[PBE] CdTe (cadmium telluride), slab model of the (10-10) surface, approximately 12 Å thick: lattice parameter a = 4.682 angstrom, unit-cell parameter b = 7.677 angstrom, average nearest-neighbor distance = 2.817 angstrom, separation of the outermost nuclei along the surface normal = 9.975 angstrom
[SevenNet-0 (machine-learned potential)] Ti2N2S [#36]: ΔE_f = -1.3 eV atom⁻¹